- Pd$_3$CuZr$_3$Si$_2$ in No. 189: DFT (PBE) (remark: doubtful: it includes the strain energy of another functional's geometry) mixing energy relative to Zr$_3$Cu$_4$Si$_2$ and Zr$_3$Pd$_4$Si$_2$ in the P31m structure -54.92 meV per atom